PET-OMat-S (machine-learned potential) predicts that orthorhombic intermetallic Nb5Co in Cmmm has a cell volume per atom of 17 A^3/atom. SevenNet-l3i5 (machine-learned potential) predicts that Sc2Sn2O7 in Fd-3m has a cell volume per atom of 12 A^3/atom. rVV10 gives tetragonal Ti2SiBiTe2 in P-4m2 a cell volume per atom of 22 A^3/atom. DFT-PBEsol predicts that Cr2C in I4/mcm has a cell volume per atom of 9 A^3/atom.